First-principles data

Ru(0001), with a quarter layer of O in hcp hollows (2×2), etch step *Ru + *OH + HBr(g) → *Ru-Br + H2O(g) (HBr turning OH into H2O; once the site has reacted with 1 HBr), 1.01 nm² cell by RPBE//r2SCAN+rVV10 (remark: not checked against measurements; a better way to the gas may need less; other bonds change too; the reference surface relaxed to a lower form) => desorption energy of the gaseous reaction product -0.22 eV